Pca2_1 Hf$_{0.5}$Zr$_{0.5}$O$_2$ (001) slab in vacuum (12 cation layers), adsorbate-free, polar axis c, Hf and Zr ordered in alternate layers, +/− faces defined by the as-cleaved polarization; r²SCAN+rVV10 (remark: not checked against measurements; the film left that phase as it relaxed, and what it became depends on the search); average net cation charge from Bader analysis in cation layer 7, counted from the face with positive bound charge 2.66 e; average net cation charge from Bader analysis in cation layer 8, counted from the face with positive bound charge 2.66 e; average net cation charge from Bader analysis in cation layer 9, counted from the face with positive bound charge 2.66 e; average net cation charge from Bader analysis in cation layer 10, counted from the face with positive bound charge 2.66 e; average net cation charge from Bader analysis in cation layer 11, counted from the face with positive bound charge 2.66 e; average net cation charge from Bader analysis in cation layer 12, counted from the face with positive bound charge 2.59 e